DFT results

the reaction Ti(CH3CH(CH3)O)4(NH)* → Ti(CH3CH(CH3)OH)(CH3CH(CH3)O)3N* on N/Ti-terminated TiN(100) by harmonic transition-state theory on rev-vdW-DF2 (remark: this method missed its lab check on barriers) → log10(kf/s⁻¹) at 200 °C -1.4, log10(kf/s⁻¹) at 300 °C 1.0, log10(kf/s⁻¹) at 400 °C 2.7, log10(k_−1/s⁻¹), reverse step, T = 300 °C 12.1